compound & space group & theory & remark & result & experimental value \\
\hline
MoCr$_{2}$Ge$_{6}$ & C222 & DFT (PBE) & - & crystallographic density D$_{x}$ 8.063 g cm⁻³; avg. NN distance r$_{NN}$ 2.591 angstrom; a-axis lattice constant 4.765 angstrom; b lattice parameter 8.221 angstrom; c-axis lattice parameter 6.683 angstrom; average Ge-site bond length (10 nearest neighbors) 2.695 angstrom & - \\
NaFe2As2 & I4/mmm & DFT (PBE) & doubtful & crystallographic density D$_{x}$ 5.286 g cm⁻³; avg. NN distance r$_{NN}$ 2.538 angstrom; a-axis lattice constant 3.638 angstrom; c-axis lattice parameter 13.51 angstrom; average Na-site bond length (20 nearest neighbors) 3.527 angstrom & a = 3.809, c = 12.441 Å (ThCr2Si2 type, metastable) \\